HSE predicts that a (110)-oriented surface of tetragonal Ba5Ag (P4/mmm, tetragonal) (t_film = 5.9 Å) (remark: doubtful: it includes the strain energy of another functional's geometry) has a surface energy of 0.28 J/m2.
r²SCAN predicts that CrMn2Si (Fm-3m) has a density of states within about 0.2 eV of the Fermi level of 0.637 states/eV per atom and a mean Fermi velocity of 2.390 10⁵ m/s.